With r2SCAN meta-GGA, we obtain for a dilute Pd solute in L12 Ni3Ge in Pm-3m (remark: it replaces Ni; with a chemical potential of -0.19 eV for the replaced atom) a heat of solution with respect to the pure elemental solute of 0.07 eV.
With r2SCAN meta-GGA, we obtain for an isolated Mg impurity in B27 TiSi (remark: it replaces Ti; with a chemical potential of -1.54 eV for the replaced atom) a heat of solution with respect to the pure elemental solute of 0.88 eV.
Calculations on dilute B_Ge in WGe2 in Pnma, no. 62 with r2SCAN meta-GGA (remark: with a chemical potential of 0.0 eV for the replaced atom) yield a heat of solution with respect to the pure elemental solute of 0.74 eV.
With r2SCAN meta-GGA, we obtain for an isolated Te impurity in theta-CuAl2 in I4/mcm, no. 140 (remark: it replaces Al; with a chemical potential of 0.0 eV for the replaced atom) a heat of solution with respect to the pure elemental solute of 1.32 eV.
Calculations on an isolated Cu impurity in ε-Ag3Sn in Pmmn, no. 59 with r2SCAN meta-GGA (remark: it replaces Ag; with a chemical potential of 0.0 eV for the replaced atom) yield a heat of solution with respect to the pure elemental solute of 0.34 eV.
With r2SCAN meta-GGA, we obtain for an isolated Ru impurity in MoN in P63/mmc, no. 194 (remark: it replaces Mo; with a chemical potential of 0.0 eV for the replaced atom) a heat of solution with respect to the pure elemental solute of 1.78 eV.
Calculations on an isolated La impurity in hexagonal Mn3Ge with r2SCAN meta-GGA (remark: it replaces Mn; with a chemical potential of -0.05 eV for the replaced atom) yield a heat of solution with respect to the pure elemental solute of 2.29 eV.
With r2SCAN meta-GGA, we obtain for a dilute Te solute in SrPd2Sb2 in P4/nmm (remark: it replaces Sb; with a chemical potential of -0.63 eV for the replaced atom) a heat of solution with respect to the pure elemental solute of -0.93 eV.
Calculations on a dilute Bi solute in L12 FeNi3 in Pm-3m with r2SCAN meta-GGA (remark: it replaces Fe; with a chemical potential of -0.51 eV for the replaced atom) yield a heat of solution with respect to the pure elemental solute of 1.67 eV.
With r2SCAN meta-GGA, we obtain for an isolated Ni impurity in TiSb2 in I4/mcm, no. 140 (remark: it replaces Ti; with a chemical potential of -1.25 eV for the replaced atom) a heat of solution with respect to the pure elemental solute of 0.98 eV.
With r2SCAN meta-GGA, we obtain for a dilute Al solute in Y3Rh in Pnma (remark: it replaces Rh; with a chemical potential of -2.08 eV for the replaced atom) a heat of solution with respect to the pure elemental solute of -0.48 eV.
Calculations on an isolated Ta impurity in EuZn2Ge2 in P4/nmm, no. 129 with r2SCAN meta-GGA (remark: it replaces Zn; with a chemical potential of -0.2 eV for the replaced atom) yield a heat of solution with respect to the pure elemental solute of 0.39 eV.
With r2SCAN meta-GGA, we obtain for an isolated P impurity in ordered TiGe0.5Si1.5 in Pmmn, no. 59 (remark: it replaces Ge; with a chemical potential of 0.0 eV for the replaced atom) a heat of solution with respect to the pure elemental solute of -0.38 eV.
Calculations on an isolated In impurity in hexagonal Sb2Te with r²SCAN+rVV10 (remark: it replaces Sb; with a chemical potential of 0.0 eV for the replaced atom) yield a heat of solution with respect to the pure elemental solute of -0.63 eV.
With r2SCAN meta-GGA, we obtain for a dilute Cu solute in alpha-Zr in P63/mmc (remark: it replaces Zr) a heat of solution with respect to the pure elemental solute of 0.52 eV, a solution energy referenced to the solute chemical potential at saturation of 0.91 eV, a solute misfit volume of -13.2 Å³ per solute atom and a vacancy–solute binding energy at the most strongly binding neighbor site of 0.09 eV.
With r²SCAN+rVV10, we obtain for dilute F_O in α-SnO (remark: with a chemical potential of -2.93 eV for the replaced atom) a heat of solution with respect to the pure elemental solute of -2.92 eV.
With r2SCAN meta-GGA, we obtain for dilute O_C in Nb3Al2C in P4132, no. 213 (remark: with a chemical potential of -1.48 eV for the replaced atom) a heat of solution with respect to the pure elemental solute of -4.29 eV.
Calculations on an isolated Cu impurity in CuAu-I-type MnPd with r2SCAN meta-GGA (remark: it replaces Mn; with a chemical potential of -0.74 eV for the replaced atom) yield a heat of solution with respect to the pure elemental solute of -0.36 eV.
Calculations on an isolated Zr impurity in Ti3W in Fm-3m, no. 225 with r2SCAN meta-GGA (remark: it replaces W; with a chemical potential of -0.11 eV for the replaced atom) yield a heat of solution with respect to the pure elemental solute of 0.24 eV.
Calculations on an isolated Ba impurity in ZrSn2 in Fddd, no. 70 with r2SCAN meta-GGA (remark: it replaces Zr; with a chemical potential of -1.31 eV for the replaced atom) yield a heat of solution with respect to the pure elemental solute of 1.37 eV.
With r2SCAN meta-GGA, we obtain for an isolated Sn impurity in MnGa4 in Im-3m, no. 229 (remark: it replaces Ga; with a chemical potential of -0.08 eV for the replaced atom) a heat of solution with respect to the pure elemental solute of 0.59 eV.
Calculations on an isolated Au impurity in Cr in Im-3m, no. 229 with r2SCAN meta-GGA (remark: it replaces Cr) yield a heat of solution with respect to the pure elemental solute of 0.84 eV, a solution energy referenced to the solute chemical potential at saturation of 1.13 eV, a solute misfit volume of 10.2 Å³ per solute atom and a solute magnetic moment of 0.3 μB.
Calculations on an isolated Au impurity in LiMg2Ga in Fm-3m, no. 225 with r2SCAN meta-GGA (remark: it replaces Ga; with a chemical potential of -0.6 eV for the replaced atom) yield a heat of solution with respect to the pure elemental solute of -2.07 eV.
Calculations on a dilute Al solute in Co3Ru in P-6m2 with r2SCAN meta-GGA (remark: it replaces Ru; with a chemical potential of 0.0 eV for the replaced atom) yield a heat of solution with respect to the pure elemental solute of -1.30 eV.